compound & symmetry & system & functional & remark & result \\
\hline
low quartz (SiO2) & - & C substitutional on O next to a Zr substitutional on Si (C(O)–Zr(Si)) & PBE0 & C_O–Zr_Si(+2) may not be converged & association energy for C(O)⁺² + Zr(Si)⁰ ⇌ (C(O)–Zr(Si))⁺² (positive if bound) 1.20 eV \\
wurtzite AlN & P63mc & Ca on Al's site next to a vacancy of Al & DFT (r2SCAN) & Ca_Al–v_Al(+1) can rearrange into a lower defect; the host may rearrange around Ca_Al–v_Al(+1); Ca_Al–v_Al can rearrange into a lower defect; v_Al can rearrange into a lower defect & association energy for Ca(Al)⁰ + V(Al)⁺¹ ⇌ (Ca(Al)–V(Al))⁺¹ (positive if bound) 1.39 eV \\
polar orthorhombic HfO2 & Pca21, No. 29 & Sc substitutional on Hf next to a Sr substitutional on Hf (Sc(Hf)–Sr(Hf)) & hybrid DFT (HSE06) & the host may rearrange around Sc_Hf–Sr_Hf(+1); the host may rearrange around Sr_Hf(+1) & association energy for Sc(Hf)⁰ + Sr(Hf)⁺¹ ⇌ (Sc(Hf)–Sr(Hf))⁺¹ (positive if bound) 0.71 eV \\
ZB GaAs & - & As-on-Ga antisite next to a B substitutional on Ga (As(Ga)–B(Ga)) & hybrid DFT (HSE06) & - & association energy for Fermi energy at the valence band edge (positive if bound) 0.00 eV; association energy for Fermi energy at mid-gap (positive if bound) 0.10 eV; association energy for Fermi energy at the conduction band edge (positive if bound) 0.19 eV; association energy for neutral defects (positive if bound) 0.19 eV \\
zircon-type ZrSiO4 & - & F substitutional on O next to a P substitutional on Si (F(O)–P(Si)) & hybrid DFT (HSE06) & some electrons of F_O–P_Si(-4) may be the host's own; the host may rearrange around F_O(-1); some electrons of P_Si(-3) may be the host's own & association energy for F(O)⁻¹ + P(Si)⁻³ ⇌ (F(O)–P(Si))⁻⁴ (positive if bound) 1.66 eV \\
CuAu-I ordered InGaAs2 & P-4m2 & Te on As's site next to a vacancy of Ga, an ordered alloy & DFT (r2SCAN) & v_Ga can rearrange into a lower defect & association energy for Te(As)⁺¹ + V(Ga)⁻² ⇌ (Te(As)–V(Ga))⁻¹ (positive if bound) 1.07 eV; association energy for Te(As)⁺¹ + V(Ga)⁻³ ⇌ (Te(As)–V(Ga))⁻² (positive if bound) 1.25 eV \\
bixbyite In2O3 & Ia-3, No. 206 & Mg substitutional on In next to an In vacancy (Mg(In)–V(In)) & PBE0 & - & association energy for Mg(In)⁻¹ + V(In)⁰ ⇌ (Mg(In)–V(In))⁻¹ (positive if bound) 0.39 eV; association energy for Mg(In)⁻¹ + V(In)⁻² ⇌ (Mg(In)–V(In))⁻³ (positive if bound) -0.23 eV \\
wurtzite ZnO & P63mc & vacancy of O next to interstitial H & hybrid DFT (HSE06) & - & association energy for Fermi energy at the valence band edge (positive if bound) -0.66 eV \\